Computed values

r²SCAN run on ordered Pb4Se1.5S1.5 (C2/m) (remark: doubtful: the cell and its end members may not have kept one structure) finished: energy of mixing from Pb4S3 and Pb4Se3 in the R-3m structure = 3.004 meV/atom